Calculated properties

a stepped Nb(110) surface with a single Hf adatom at a close-packed step was studied in transition-state theory on PBEsol (remark: the same calculation in r2SCAN+rVV10 missed its lab check on barriers), where its hop-over (roll-over) step-descent rate per path at 25 °C equals 9.8e-13 s⁻¹, its hop-over (roll-over) step-descent rate per path at 100 °C equals 7e-08 s⁻¹, its hop-over (roll-over) step-descent rate per path at 250 °C equals 0.024 s⁻¹ and its hop-over (roll-over) step-descent rate per path at 400 °C equals 28 s⁻¹.